DFT results

amorphous Si2N2O with 1.7 × 10¹⁴ NH2/cm², 3.4 × 10¹⁴ OH/cm² and 3.4 × 10¹⁴ NH/cm², etch step (*N)(*O)2Si(NH2) + HF(g) + H2O(g) → (*N)(*O)SiF(NH2) + *OH + H2O(g) (HF breaking the Si-O back bond, with H2O as the proton's relay), at the silicon atom that originally has 1.63 and 1.64 Å Si-O bonds and 1.71 and 1.72 Å Si-N bonds, losing the 1.63 Å bond, 1.18 nm² per cell
functional: rev-vdW-DF2//r²SCAN+rVV10
remark: not checked against measurements; a better way to the gas may need less; its edge-sharing tetrahedra may be unusually reactive; one patch of a glass that a learned potential made; one site of one small amorphous model; the surface is metastable, as it has a lower form
desorption energy E_des of the volatile product: 0.91 eV